First-principles data

crystal & space group & system & functional & remark & result & lab value \\
\hline
hexagonal As₂Ba₃Ca₃P₄ & P-62m & neutral O in an interstitial position, 36-atom cell, from the pure elements & GGA-PBEsol & - & energy of formation -3.4 eV & - \\
monoclinic O₃W & P2₁/c & - & HISS & - & calculated largest gap near EF 3.639 eV; calculated energy of the lowest unoccupied state relative to the highest occupied state 3.639 eV & band gap = 2.6 eV (n-type) \\
half-Heusler BiPdYb & - & neutral Pd self-interstitial, 24-atom cell, from the pure elements & HSE & doubtful: it includes the strain energy of another functional's geometry & energy of formation -0.6 eV & - \\
monoclinic AuCa₂Pd & P2₁/m & (010) facet, 4.5 Å film & r2SCAN+SOC & doubtful: it includes the strain energy of another functional's geometry & surface energy γ 0.9 J/m² & - \\
Lu2V3O8 & C2/m & - & SevenNet-0 (machine-learned potential) & - & B0 153 GPa & - \\
HfZr2NbN4 & P4/mmm & (110) surface, 6.7 Å film & GGA-PBEsol & - & work function 2.5 eV & - \\
rhombohedral Al₄Pt₃Rh & R3 & Zn at the Pt position, 1 in 12 & rev-vdW-DF2 & - & N(E) within ~0.4 eV of EF 0.356 states/eV per atom & - \\
NbW4Mo & C2/m & - & SOGGA & - & N(E) within ~0.4 eV of EF 0.447 states/eV per atom & - \\
Sc3PdO & Cmcm & - & r²SCAN & - & N(E) within ~0.2 eV of EF 0.808 states/eV per atom & - \\
monoclinic GeLaNNi₂ & C2/c & neutral missing Ge atom, 30-atom cell, from the pure elements & GGA-PBEsol & - & energy of formation 3.0 eV & - \\
orthorhombic Ca₂GeS₄ & Fddd & (001) facet, 11.3 Å film & GGA-PBEsol & - & EA 4.1 eV & - \\
Hf3AuGa3 & C2/m & (001) surface, 12.5 Å film & GGA-PBEsol & - & N(E) within ~0.2 eV of EF 0.815 states/eV per atom & - \\
tetragonal O₆TiZr₂ & P4₂/mnm & (001) facet, 14.1 Å film & HISS & doubtful: it includes the strain energy of another functional's geometry & surface energy γ 2.2 J/m² & - \\
trigonal BaP₂Pd₂Sr & P-3m1 & Se at the P position, 1 in 8 & GGA-PBEsol & - & N(E) within ~0.4 eV of EF 0.539 states/eV per atom & - \\
Sc4InAlN6 & Pmm2 & neutral N vacancy (site 2 of 6), 48-atom cell & LDA & - & calculated largest gap near EF 0.724 eV; calculated energy of the lowest unoccupied state relative to the highest occupied state 0.000 eV & - \\
monoclinic GeSn₄Te₅ & C2/m & neutral antisite Sn on the Te sublattice (site 2 of 3), 30-atom cell & r²SCAN & doubtful: the cells may differ in a second way, such as a distortion that only some of them made, so their differences needn't come from the stated change & displacement d_max of the most displaced host atom 0.224 Å & - \\
hexagonal CuHoPb & P6₃mc & - & r²SCAN & - & N(E) within ~0.2 eV of EF 0.958 states/eV per atom; spin polarisation of the electronic states near the Fermi level -86.58 %; highest spin magnetic moment among all atomic sites 3.864 Bohr magnetons & - \\
trigonal Al₂MoN₄W & P3m1 & (11-20) facet, 6.0 Å film & HISS & - & calculated lowest direct band-gap energy E_dir 1.169 eV & - \\
monoclinic MgPd₂Pt₅ & C2/m & - & r²SCAN & - & cell length a 5.531 Å; lattice parameter b 5.531 Å; cell parameter along the c axis 8.366 Å & - \\
Ti2NbAl3 & Cmmm & neutral Ti vacancy, 36-atom cell & r²SCAN & - & N(E) within ~0.4 eV of EF 0.678 states/eV per atom & - \\
Sn5S6 & C2/m & (010) surface, 5.6 Å film & MACE-MPA-0 (machine-learned potential) & - & surface energy γ 0.5 J/m² & - \\
orthorhombic K₂PdS₂ & Cmc2₁ & (010) facet, 11.5 Å film & r2SCAN+SOC & - & IP 3.2 eV & - \\
monoclinic Mo₇W₅ & C2/m & - & HSE12 & - & calculated energy band gap 0.0 eV & - \\
monoclinic Ni₂SSe₂Sn & C2/m & - & HSE & doubtful: it relaxed to a cell whose proportions differ from the given one's by over 8% & calculated energy band gap 0.3 eV & - \\